{"formula": "Lu2Ni2O7", "sg": "Fd-3m", "case": "temperature: 300", "xc": "r2SCAN+U", "r²SCAN+U Boltzmann transport lattice thermal conductivity κ_lat along [001] at room temperature [W/(m·K)]": 8.36}
{"formula": "AlO4W", "sg": "Pmn2_1", "case": "temperature: 300", "xc": "r2SCAN+U", "r²SCAN+U Boltzmann transport lattice thermal conductivity κ_lat along [001] at room temperature [W/(m·K)]": 7.87}
{"formula": "CuLuO2", "sg": "P6_3/mmc", "case": "temperature: 300", "xc": "r2SCAN+U", "r²SCAN+U Boltzmann transport lattice thermal conductivity κ_lat along [001] at room temperature [W/(m·K)]": 23.91}
{"formula": "Cu2O2Pb", "sg": "C2/c", "case": "temperature: 300", "xc": "r2SCAN+U", "r²SCAN+U Boltzmann transport lattice thermal conductivity κ_lat along [001] at room temperature [W/(m·K)]": 3.50}
{"formula": "BaCu2O4", "sg": "Pnma", "case": "temperature: 300", "xc": "r2SCAN+U", "r²SCAN+U Boltzmann transport lattice thermal conductivity κ_lat along [001] at room temperature [W/(m·K)]": 20.78}
{"formula": "3R-copper aluminum oxide", "case": "temperature: 300, grain: 20", "xc": "r2SCAN+U", "r²SCAN+U Boltzmann transport lattice thermal conductivity κ_lat along [001] at room temperature [W/(m·K)]": 69.67, "experimental value": "thermal conductivity 3.5 W/(m K) (delafossite, 298 K)"}
{"formula": "SrPb2Zn3W2O12", "sg": "I41/acd", "case": "temperature: 300", "xc": "r2SCAN+U", "r²SCAN+U Boltzmann transport lattice thermal conductivity κ_lat along [001] at room temperature [W/(m·K)]": 1.42}
{"formula": "Mg2Ni3O8", "sg": "C2/m", "case": "temperature: 300", "xc": "r2SCAN+U", "r²SCAN+U Boltzmann transport lattice thermal conductivity κ_lat along [001] at room temperature [W/(m·K)]": 31.17}
{"formula": "AlBe2CuO4", "sg": "P-3m1", "case": "temperature: 300, grain: 20", "xc": "r2SCAN+U", "r²SCAN+U Boltzmann transport lattice thermal conductivity κ_lat along [001] at room temperature [W/(m·K)]": 54.82}
{"formula": "Cu2HfMgO4", "sg": "Pnnm", "case": "temperature: 300", "xc": "r2SCAN+U", "r²SCAN+U Boltzmann transport lattice thermal conductivity κ_lat along [001] at room temperature [W/(m·K)]": 9.05}
{"formula": "AuCuO2", "sg": "P2_1/c", "case": "temperature: 300", "xc": "r2SCAN+U", "r²SCAN+U Boltzmann transport lattice thermal conductivity κ_lat along [001] at room temperature [W/(m·K)]": 14.74}
{"formula": "scheelite-type PbWO4", "sg": "I41/a", "case": "temperature: 300", "xc": "r2SCAN+U", "r²SCAN+U Boltzmann transport lattice thermal conductivity κ_lat along [001] at room temperature [W/(m·K)]": 1.37}
{"formula": "O16Sn3Ti5", "sg": "P-4m2", "case": "temperature: 300", "xc": "r2SCAN+U", "r²SCAN+U Boltzmann transport lattice thermal conductivity κ_lat along [001] at room temperature [W/(m·K)]": 2.57}
{"formula": "AgCu4Na3O8", "sg": "C2/m", "case": "temperature: 300", "xc": "r2SCAN+U", "r²SCAN+U Boltzmann transport lattice thermal conductivity κ_lat along [001] at room temperature [W/(m·K)]": 2.41}
{"formula": "Be2CoCuO4", "sg": "P-3m1", "case": "temperature: 300", "xc": "r2SCAN+U", "r²SCAN+U Boltzmann transport lattice thermal conductivity κ_lat along [001] at room temperature [W/(m·K)]": 61.76}
{"formula": "BaNiO3", "sg": "P63cm", "case": "temperature: 300", "xc": "r2SCAN+U", "r²SCAN+U Boltzmann transport lattice thermal conductivity κ_lat along [001] at room temperature [W/(m·K)]": 39.52}
{"formula": "O6Pt2Ti", "sg": "P4_2/mnm", "case": "temperature: 300", "xc": "r2SCAN+U", "r²SCAN+U Boltzmann transport lattice thermal conductivity κ_lat along [001] at room temperature [W/(m·K)]": 36.61}
{"formula": "Ca5Zn4V6O24", "sg": "I4122", "case": "temperature: 300", "xc": "r2SCAN+U", "r²SCAN+U Boltzmann transport lattice thermal conductivity κ_lat along [001] at room temperature [W/(m·K)]": 1.91}
{"formula": "tungsten trioxide (WO3)", "sg": "P6", "case": "temperature: 300", "xc": "r2SCAN+U", "r²SCAN+U Boltzmann transport lattice thermal conductivity κ_lat along [001] at room temperature [W/(m·K)]": 7.99}
{"formula": "Be4CoCuO6", "sg": "P-3m1", "case": "temperature: 300", "xc": "r2SCAN+U", "r²SCAN+U Boltzmann transport lattice thermal conductivity κ_lat along [001] at room temperature [W/(m·K)]": 44.20}
{"formula": "CuO3Ta", "sg": "R-3c", "case": "temperature: 300", "xc": "r2SCAN+U", "r²SCAN+U Boltzmann transport lattice thermal conductivity κ_lat along [001] at room temperature [W/(m·K)]": 6.69}
{"formula": "Lu2MoO6", "sg": "C2/c", "case": "temperature: 300", "xc": "r2SCAN+U", "r²SCAN+U Boltzmann transport lattice thermal conductivity κ_lat along [001] at room temperature [W/(m·K)]": 3.13}
{"formula": "BeCo2O4", "sg": "Fd-3m", "case": "temperature: 300", "xc": "r2SCAN+U+rVV10", "r²SCAN+U Boltzmann transport lattice thermal conductivity κ_lat along [001] at room temperature [W/(m·K)]": 88.83}
{"formula": "AlCo4LiO8", "sg": "F-43m", "case": "temperature: 300, grain: 20", "xc": "r2SCAN+U", "r²SCAN+U Boltzmann transport lattice thermal conductivity κ_lat along [001] at room temperature [W/(m·K)]": 77.52}
{"formula": "GaTiSbO6", "sg": "P42nm", "case": "temperature: 300", "xc": "r2SCAN+U", "r²SCAN+U Boltzmann transport lattice thermal conductivity κ_lat along [001] at room temperature [W/(m·K)]": 16.49}
{"formula": "Ba2PtTiO6", "sg": "Fm-3m", "case": "temperature: 300", "xc": "r2SCAN+U", "r²SCAN+U Boltzmann transport lattice thermal conductivity κ_lat along [001] at room temperature [W/(m·K)]": 7.34}
{"formula": "CuOTl", "sg": "I4_1/a", "case": "temperature: 300", "xc": "r2SCAN+U", "r²SCAN+U Boltzmann transport lattice thermal conductivity κ_lat along [001] at room temperature [W/(m·K)]": 0.41}
{"formula": "sodium cuprate(III) (NaCuO2)", "sg": "Cmcm", "case": "temperature: 300", "xc": "r2SCAN+U", "r²SCAN+U Boltzmann transport lattice thermal conductivity κ_lat along [001] at room temperature [W/(m·K)]": 6.38}
{"formula": "delafossite copper gallium oxide", "sg": "R-3m", "case": "temperature: 300", "xc": "r2SCAN+U", "r²SCAN+U Boltzmann transport lattice thermal conductivity κ_lat along [001] at room temperature [W/(m·K)]": 41.82, "Δκ_lat/κ_lat on full isotopic enrichment of every element (r2SCAN+U, 300 K) [%]": 1.8}
{"formula": "Cu2O9Pb8", "sg": "P1", "case": "temperature: 300", "xc": "r2SCAN+U", "r²SCAN+U Boltzmann transport lattice thermal conductivity κ_lat along [001] at room temperature [W/(m·K)]": 0.71}
{"formula": "MgNiO3", "sg": "R-3", "case": "temperature: 300", "xc": "r2SCAN+U", "r²SCAN+U Boltzmann transport lattice thermal conductivity κ_lat along [001] at room temperature [W/(m·K)]": 18.81, "Δκ_lat/κ_lat on full isotopic enrichment of every element (r2SCAN+U, 300 K) [%]": 2.7}
{"formula": "BeCu2O4", "sg": "I4_1/amd", "case": "temperature: 300", "xc": "r2SCAN+U", "r²SCAN+U Boltzmann transport lattice thermal conductivity κ_lat along [001] at room temperature [W/(m·K)]": 10.23, "Δκ_lat/κ_lat on full isotopic enrichment of every element (r2SCAN+U, 300 K) [%]": 2.8}